Simulation summary

Compound, Space group, System, Functional, Remark, Result, expt.
beta-molybdenum diboride, #166, -, r2SCAN, -, calculated band gap 0.0 eV, "MoB2 (phase not stated): band gap 0 eV (a metal, no gap)"
Al1 Bi2 La1 O6, #146, -, r2SCAN+rVV10, doubtful: it includes the strain energy of another functional's geometry, energy of formation -2.4 eV/atom, -
Ge2 Si1 Ti6, #189, -, r2SCAN, -, bulk modulus 142 GPa, -
Ge4 Hf1 V6 Zr1, #38, -, PBEsol, -, calculated band gap 0.0 eV, -
InGaAl5Sb7, R3m, -, PBEsol, doubtful: the gap is so narrow that the bands may be inverted, hole mass (harmonic mean over directions) 0.160 m_e, -
Pd5 Sn1, #59, -, HSE06, -, density of states within about 0.4 eV of the Fermi level 0.420 states/eV per atom, -
ZrIrAs, P-43m, -, optB88-vdW, -, density of states within about 0.4 eV of the Fermi level 0.548 states/eV per atom, -
Mo1 Te6 V2, #12, +0.75% uniaxial strain along [100], r2SCAN+D3(BJ), -, lattice constant a 17.30 Å; lattice constant b 3.549 Å; lattice constant c 7.971 Å; density 7.074 g/cm³; mean distance to the nearest neighbour 2.623 Å; shortest distance from Te to its first shell of neighbours 2.542 Å, -
Ba2 O6 Sc1 Sr1, #225, at 2 GPa, WC, -, density of states within about 0.2 eV of the Fermi level 1.538 states/eV per atom, -
Ag5 La1 Se4, #12, -, SG4, -, volume 23 Å³/atom, -
As6 Ca3 Co1 Mn2 Ru3, #22, -, PBEsol, -, density 6.753 g/cm³; mean distance to the nearest neighbour 2.527 Å; lattice constant a 5.688 Å; lattice constant b 10.52 Å; lattice constant c 17.13 Å; mean distance from the As site to its first shell of neighbours 2.433 Å, -
Cr1 In1 Te4, #10, "-4.5% uniaxial strain along [010], other dimensions held", M06-SX, -, net moment 0.0 μB/atom, -